{"formula": "SiO₂ (silicon dioxide)", "sg": "I4₁/amd", "case": "under 4 GPa", "xc": "BKS (force field)", "enthalpy relative to the P41212 structure [meV/atom]": -252.4}